Simulation summary

According to DFT (PBEsol), AgBC4N4 in P-43m, No. 215 has a bulk modulus K of 42 GPa.

At the DFT (PBEsol) level, Hf3In5 in Cmmm, No. 65 shows a bulk modulus K of 97 GPa.

According to PET-OMat-S (machine-learned potential), La2Pt8NiPd in P-6m2, No. 187 has a bulk modulus K of 166 GPa.

According to PET-OMat-S (machine-learned potential), BeAg2SiSe4 in I-4, No. 82 has a bulk modulus K of 56 GPa.

According to PET-OMat-S (machine-learned potential), Y2CrCo2Al in C2/m, No. 12 has a bulk modulus K of 84 GPa.

At the MACE-MPA-0 (machine-learned potential) level, Rh4MnNiSe12 in P-1, No. 2 shows a bulk modulus K of 79 GPa.

At the r2SCAN meta-GGA level, Pd4Ag2Hg in Immm, No. 71 shows a bulk modulus K of 141 GPa.

At the PET-OMat-S (machine-learned potential) level, Ru2RhNi2Al5 in P4mm, No. 99 shows a bulk modulus K of 176 GPa.

At the PET-MAD-S 1.6 (machine-learned potential) level, La2PtCuGe4 in Amm2 shows a bulk modulus K of 80 GPa.

At the DFT (PBEsol) level, Y2Co2Ga in Cmmm shows a bulk modulus K of 90 GPa.

At the DFT (PBEsol) level, VMo11 in Immm, No. 71 shows a bulk modulus K of 275 GPa.

At the MACE-MPA-0 (machine-learned potential) level, Sr3Cu2O5 in Immm, No. 71 shows a bulk modulus K of 102 GPa.

At the GFN1-xTB (tight binding) level, PbBi2TeSe3 in P2/m, No. 10 shows a bulk modulus K of 59 GPa.

At the PET-OMAD-S (machine-learned potential) level, MgTe in Cmc21 shows a bulk modulus K of 36 GPa.

At the r2SCAN meta-GGA level, ordered Mg0.5Cd0.5S in Cm, No. 8 shows a bulk modulus K of 61 GPa.

At the MACE-MPA-0 (machine-learned potential) level, AgMnBr3 in C2/m, No. 12 shows a bulk modulus K of 13 GPa.

At the DFT (PBEsol) level, K2Rb3AuO2Te in Pmm2 shows a bulk modulus K of 23 GPa.

According to HSE06 hybrid DFT, Ti3Fe5RuSi2Ge in Cm, No. 8 has a bulk modulus K of 254 GPa.

At the PET-OMat-S (machine-learned potential) level, WAs2 in Cmc21 shows a bulk modulus K of 146 GPa.

At the Stillinger-Weber (force field) level, Zn2SeTe in I-42m shows a bulk modulus K of 72 GPa.

At the PET-OMat-S (machine-learned potential) level, DyTi2In3Ga in Fmm2, No. 42 shows a bulk modulus K of 77 GPa.

At the SevenNet-l3i5 (machine-learned potential) level, Ni2CuAl3 in P4/mmm, No. 123 shows a bulk modulus K of 151 GPa.

According to EAM (force field), Fe3Pt2Ni5 in P2/m has a bulk modulus K of 163 GPa.

At the MACE-MPA-0 (machine-learned potential) level, Na2AgI2Cl in Immm shows a bulk modulus K of 19 GPa.

At the rVV10 level, ScInSnF6 in P3, No. 143 shows a bulk modulus K of 20 GPa.

According to DFT (PBEsol), CoAgCu in C2/m, No. 12 has a bulk modulus K of 157 GPa.

According to PET-OMat-S (machine-learned potential), Mn4Al3 in I4/mmm has a bulk modulus K of 157 GPa.

According to SevenNet-l3i5 (machine-learned potential), CaAu2Zn5 in Immm has a bulk modulus K of 70 GPa.

According to PET-OMat-S (machine-learned potential), Sc2ZrNiCu2Al2Ga in Amm2, No. 38 (remark: doubtful: it relaxed to a cell whose proportions differ from the given one's by over 8%) has a bulk modulus K of 105 GPa.

At the PET-OMat-S (machine-learned potential) level, Y2Cr3FeCo2C2 in Fmmm, No. 69 (remark: not the ground state) shows a bulk modulus K of 134 GPa.

According to MACE-MPA-0 (machine-learned potential), ScPd4Au5 in P-1, No. 2 has a bulk modulus K of 142 GPa.

According to PET-OMat-S (machine-learned potential), Y6Bi3TeSe2 in C2/m, No. 12 has a bulk modulus K of 59 GPa.